DFT results

Within PBEsol, trigonal BGaNSb in P3m1 is found to have a theoretical VBM–CBM gap of 0.00 eV.
tetragonal ordered Ba₀.₅Sr₀.₅ZrO₃ in P4/mmm (+1.5% biaxial strain in the (001) plane) was studied in PBE, where its theoretical VBM–CBM gap equals 3.09 eV.
Within PBEsol0, trigonal ordered In₀.₅Al₀.₅P₀.₅As₀.₅ in P3m1 is found to have a theoretical VBM–CBM gap of 2.08 eV.
tetragonal GeMoPt in I4mm was studied in LAK, where its theoretical VBM–CBM gap equals 0.00 eV.
LuTaO4 in P-4m2 was studied in PBE0@PBE, where its theoretical VBM–CBM gap equals 5.22 eV.
Within PBEsol, monoclinic ordered Si₀.₅Ge₂.₅N₄ in Pm (+1.6% biaxial strain in the (001) plane) is found to have a theoretical VBM–CBM gap of 2.15 eV.
hexagonal ordered W₀.₅Mo₀.₅Sb in P6̄m2 (-0.8% biaxial strain in the (10-10) plane) was studied in PBE, where its theoretical VBM–CBM gap equals 0.00 eV.
orthorhombic BrCl₂Cs₃ in Immm (-3.6% uniaxial strain along [100], other dimensions held) was studied in PBE, where its theoretical VBM–CBM gap equals 4.56 eV.